[mBEEF] AgTbTe2 (space group P-421m) (remark: not the ground state): highest spin magnetic moment among all atomic sites = 5.737 μB
[AM05] Ti2NbMo5 (space group I4/mmm), neutral Mo vacancy (next to 2 Mo, 2 Nb and 4 Ti), 32-atom cell: mean density of states in a window of roughly ±0.4 eV centred on E_F = 1.040 states/eV per atom